CaAg2C2O6 (P-3) | r2SCAN+rVV10 (remark: doubtful) | hole mass (harmonic mean over directions): 2.243 m_e
SrAg2CuF8 (I-4) | HSE06 | largest spin moment on one atom: 0.801 μB
C3H3BrN2O3 (P2_1/m), under biaxial strain of +0.5% in the (100) plane | r2SCAN+rVV10 | theoretical band gap: 3.42 eV
CrCdO6I (P-31c), spins ferromagnetic | PBEsol | volume: 12.1 Å³ per atom
Hf6Bi2P (P-62m) | LDA | reflectance at 589 nm: 58.13 % | refractive index at 589 nm: 3.293 | extinction coefficient at 589 nm: 3.609 | refractive index at 193 nm: 1.932 | extinction coefficient at 193 nm: 2.353
Ag2CuSn (P4/mmm) | PBEsol | elastic Debye temperature: 225.8 K
CdSnGeO5 (C2/c) | vdW-DF-cx | mean electron mass: 0.23 electron masses
Sc3YSe3S3 (R3) | HSE06 | volume: 23.6 Å³ per atom